Calculated properties

crystal  symmetry  case  method  static permittivity, as AMSET was given it  polar phonon's effective energy [meV]
In5P3S3  #8  temperature: 900, bands: hse06, carriers: electrons, doping: 19  phonons at Γ and the response to a field (r2SCAN)  10.9  32
AgCd2AlSe4  I-42m  -  phonons at Γ and the response to a field (r2SCAN+rVV10)  9.3  25
MgBeSi2As4  #82  temperature: 900, bands: hse06, carriers: holes, doping: 19  phonons at Γ and the response to a field (r2SCAN)  11.1  49
CaAg2Te2  #164  -  phonons at Γ and the response to a field (r2SCAN)  14.3  19
Ge3As2P  #12  -  phonons at Γ and the response to a field (r2SCAN+rVV10)  13.1  29
CdSe  #154  -  phonons at Γ and the response to a field (r2SCAN+rVV10)  39.3  12
Zn2TeSe  #160  -  phonons at Γ and the response to a field (r2SCAN+rVV10)  10.1  28
Zn2TeS  I-42d  temperature: 600, bands: hse06, carriers: holes, doping: 19  phonons at Γ and the response to a field (r2SCAN+rVV10)  9.8  34
wurtzite-stannite Cu2HgSiS4  -  -  phonons at Γ and the response to a field (r2SCAN)  12.5  20
defect chalcopyrite HgIn2Te4  #82  -  phonons at Γ and the response to a field (r2SCAN+rVV10)  13.9  15
wurtz-stannite Ag2CdSiS4  -  -  phonons at Γ and the response to a field (r2SCAN)  8.8  28
HgZn4S5  #160  -  phonons at Γ and the response to a field (r2SCAN+rVV10)  10.5  26
Ge2SeS  #26  -  phonons at Γ and the response to a field (r2SCAN+rVV10)  19.4  28
CuMgInTe3  #8  -  phonons at Γ and the response to a field (r2SCAN)  10.9  23
Ba2SbBr  #166  -  phonons at Γ and the response to a field (r2SCAN+rVV10)  13.2  16
BaYAgTe3  #63  -  phonons at Γ and the response to a field (r2SCAN+rVV10)  15.5  18
BaTe3O7  P21/c  -  phonons at Γ and the response to a field (r2SCAN)  19.9  42
LiZn2InS4  I-42m  -  phonons at Γ and the response to a field (r2SCAN+rVV10)  8.1  40
Bi4CdSe7  P21/m  temperature: 900, bands: hse06, carriers: electrons, doping: 19  phonons at Γ and the response to a field (r2SCAN+rVV10)  78.2  17
Cd2ZnSe2S  #36  -  phonons at Γ and the response to a field (r2SCAN+rVV10)  9.4  29
Na2WO4  Fd-3m  -  phonons at Γ and the response to a field (r2SCAN+U)  5.7  50
Cd2ZnTe3  Cc  temperature: 600, bands: hse06, carriers: holes, doping: 19  phonons at Γ and the response to a field (r2SCAN+rVV10)  10.5  22
ZnSeO3·H2O  P21/c  -  phonons at Γ and the response to a field (r2SCAN)  6.7  53
chalcopyrite ZnGeAs2  #122  -  phonons at Γ and the response to a field (r2SCAN)  15.1  33
CsSbS2  #14  -  phonons at Γ and the response to a field (r2SCAN+rVV10)  16.6  16
MgHgTe2  #160  -  phonons at Γ and the response to a field (r2SCAN)  13.7  15
NaSb3O4Cl2  #38  -  phonons at Γ and the response to a field (r2SCAN+rVV10)  25.9  41
BaSbSe2F  #2  -  phonons at Γ and the response to a field (r2SCAN+rVV10)  11.0  24
alpha-KNO3  #62  temperature: 300, bands: hse06, carriers: holes, doping: 19  phonons at Γ and the response to a field (r2SCAN+rVV10)  4.0  28
Na2ZrS3  #12  -  phonons at Γ and the response to a field (r2SCAN+rVV10)  16.8  40
FeSbS  P21/c  -  phonons at Γ and the response to a field (r2SCAN+rVV10)  33.4  40
Sr3Ge2P4  #14  -  phonons at Γ and the response to a field (r2SCAN+rVV10)  15.2  31